crystal & symmetry & case & method & remark & result \\
\hline
cubic indium phosphide & #216 & Pt atom occupying an In lattice site (Pt_In), defect charge +1, total spin 1, approximate point group Cs & r²SCAN on HSE06 geometries & the ground state is unsure & sum of In atomic spin populations 0.26 electrons; sum of P atomic spin populations 1.18 electrons; sum of Pt atomic spin populations 0.56 electrons \\
c-indium oxide & - & Os atom occupying an In lattice site (Os_In), charge state +2, total spin 3/2, In site with CN = 6 (avg. In–O 2.18 Å), point group ≈ S6 & DD-PBE0 on HSE06 geometries & - & sum of In atomic spin populations 0.09 electrons; sum of O atomic spin populations 0.79 electrons; sum of Os atomic spin populations 2.12 electrons \\